Calculated properties

crystal; system; method; ionisation energy [eV]
(11-20) 2H-Ge surface; 12.0-Å-thick slab passivated with hydrogen; PBEsol; 4.3